DFT results

1. OH-terminated amorphous HfO₂ (6.7 groups/nm²) bearing O-Ru(PhEt)(Et-chd·H)* formed from Ru(PhEt)(Et-chd) and O-H*, reaction Ru(PhEt)(Et-chd·H)* + H2 → Ru(Et-chd·H)(H2)* + PhEt (with further changes of bonds), 1.19 nm² cell, gas at 10 Pa: transition-state theory on rev-vdW-DF2//r2SCAN+rVV10 (remark: not checked against measurements; a lower path may exist; one patch of a glass that a learned potential made; the precursor's own reaction is doubtful; the saddle covers only part of the step; with estimated vibrations) decadic logarithm of the rate coefficient in s⁻¹ for reaction out of the adsorbed state at 250 °C -0.6